Computed values

1. fcc-Ir(111)/bcc-W(110) (7 ML)/fcc-Ir(111) junction, bottom/middle/top, surface cell ratio 15:14:15, ε<sub>max</sub> = 1.8%, in-plane rotation of close-packed rows between adjacent crystals 11° (lower interface), 11° (upper interface), twin-related leads: PBEsol + Landauer transport (remark: the same calculation in r2SCAN missed its lab check on sharp joins of pure metals; an idealized interface) RA 2.25 fΩ m², average reflection probability R 81.1 %, G/A (Landauer) 0.3602 ×10¹⁵ S/m²